Calculated properties

When Na4Mg4Pb3 (I-4m2) is calculated with r²SCAN, the net moment is 0.00 μB/atom.

When GeO3Zn2 (P212121, #19) is calculated with r²SCAN, the volume is 13.3 Å³/atom.